Simulation summary

| Compound | Space group | Case | Functional | Remark | E_form [eV] |
|---|---|---|---|---|---|
| Ag1 Al1 | R-3m, rhombohedral | neutral Ag-on-Al antisite, 32-site supercell, μ_Ag at the Ag-rich limit | r²SCAN+D4 | doubtful: it includes the strain energy of another functional's geometry | -0.09 |
| ordered W0.5Mo0.5Te2 | P-6m2, hexagonal | neutral Mo-on-W antisite, 24-atom supercell at -1.5% equibiaxial strain parallel to (0001), pure elements as reservoirs | PET-OMAD-S (machine-learned potential) | doubtful: it includes the strain energy of another functional's geometry | -0.60 |
| Ba1 O6 Sr1 Ti2 | R3m, rhombohedral | neutral Ti vacancy (site 1 of 2), pure-element reservoirs, 30-atom supercell | PBE | doubtful: it includes the strain energy of another functional's geometry | 14.68 |
| Ga2 S2 Te1 | I4_1md, tetragonal | neutral Te vacancy, pure-element reservoirs, 30-atom supercell | PBE | doubtful: it includes the strain energy of another functional's geometry | 1.80 |
| Mo2 S1 Te7 W2 | Pm, monoclinic | neutral W vacancy (10-fold site), pure-element reservoirs, 24-atom supercell | r²SCAN+rVV10 | doubtful: it includes the strain energy of another functional's geometry | 2.87 |
| C15 ZrV2 | Fd-3m | neutral V vacancy, 24-atom cell, Zr-rich | PBEsol | - | 2.13 |
| Al1 P1 | Pa-3, cubic | neutral P vacancy, 32-site supercell, μ_Al at the Al-rich limit | r²SCAN | - | 2.55 |
| Pb1 S2 Sn1 | Amm2, orthorhombic | neutral Pb vacancy, pure-element reservoirs, 24-atom supercell | LDA | doubtful: it includes the strain energy of another functional's geometry | 2.23 |